Computed values

| formula | symmetry | functional | remark | formation energy [eV/atom] |
|---|---|---|---|---|
| Ta4Cu3 | P6/mmm | HSE06 | - | 0.08 |
| Ba2LaZrO6 | C2/m | HSE06 | - | -2.94 |
| Cu2CdTiS2Se2 | C2 | PBEsol | - | -0.63 |
| LaNiCu2 | R-3m | r²SCAN | - | -0.13 |
| CuRh3Al4 | Pmmm | WC | - | -0.85 |
| Zr3Sc3Ru2Rh4 | I4/mmm | HSE06 | - | -1.07 |
| GaAlBSb3 | Imm2 | LDA | doubtful: it includes the strain energy of another functional's geometry | 0.18 |
| MgCuAl4 | C2/m | HSE06 | - | 0.00 |